formula  symmetry  system  theory  remark  result
CoNiGeSi  Pmn2$_{1}$  (001) biaxial strain, ε = -2.4%  PBE  -  density of states within about 0.2 eV of the Fermi level 0.399 states/eV per atom; energy relative to the unstrained cell 13.15 meV/atom; mean in-plane stress, positive in tension -6.975 GPa
TaMoSe$_{3}$Te  P3m1  -  r²SCAN+rVV10  -  density of states within about 0.2 eV of the Fermi level 0.515 states/eV per atom
HfTiGe2  Pmma  -3.6% uniaxial strain along [001]  WC  -  density of states within about 0.2 eV of the Fermi level 0.481 states/eV per atom
Co$_{2}$NiCu  Pmm2  -  r²SCAN  -  density of states within about 0.2 eV of the Fermi level 0.842 states/eV per atom; mean Fermi velocity 3.210 10⁵ m/s; spin polarisation near the Fermi level -67.40 %; largest spin moment on one atom 1.919 μB
rock-salt europium monoxide  -  -1% axial strain in the [111] direction  LAK  doubtful  density of states within about 0.2 eV of the Fermi level 0.422 states/eV per atom; spin polarisation near the Fermi level 89.43 %
BaIn$_{4}$Si$_{3}$  P4/mmm  -  LDA  -  density of states within about 0.2 eV of the Fermi level 0.454 states/eV per atom
Se  Pm-3m  -  PBE+D3(BJ)  -  density of states within about 0.2 eV of the Fermi level 0.479 states/eV per atom; mean Fermi velocity 16.35 10⁵ m/s; energy relative to the P3121 structure 105.0 meV/atom
CoRu  P4/nmm  lattice parameters set to CoFe values  PBEsol  -  density of states within about 0.2 eV of the Fermi level 1.298 states/eV per atom; mean Fermi velocity 3.922 10⁵ m/s; Drude plasma energy (mean over directions) 8.014 eV; Drude plasma energy (in the basal plane) 8.429 eV; Drude plasma energy (along c) 7.112 eV; resistivity times mean free path, ρλ (mean over directions) 3.868 10⁻¹⁶ Ω m²
FeNi3B2  Fmm2  +3% uniaxial strain along [010], other dimensions held  AM05  not the ground state  density of states within about 0.2 eV of the Fermi level 0.816 states/eV per atom; spin polarisation near the Fermi level -30.97 %; largest spin moment on one atom 1.934 μB
TiTaTe$_{4}$  P$\bar{3}$m1  -  r²SCAN+rVV10  -  density of states within about 0.2 eV of the Fermi level 0.550 states/eV per atom
PNbO$_{4}$  Cmmm  -  PBEsol  doubtful  density of states within about 0.2 eV of the Fermi level 0.082 states/eV per atom
delta′-niobium nitride  -  -  WC  -  density of states within about 0.2 eV of the Fermi level 0.319 states/eV per atom; mean Fermi velocity 4.097 10⁵ m/s